First-principles data

When Ac4As3S [Cmmm] is calculated with r²SCAN, the average volume per atom is 32.1 Å³/atom.
When LiCu4FeO8 [F-43m] is calculated with r²SCAN+U, the average volume per atom is 9.9 Å³/atom.
When Cu5Ge [R32] is calculated with PBEsol, the average volume per atom is 11.9 Å³/atom.
When Ta2Pt3Se8 [Pbam] is calculated with r²SCAN, the average volume per atom is 23.4 Å³/atom.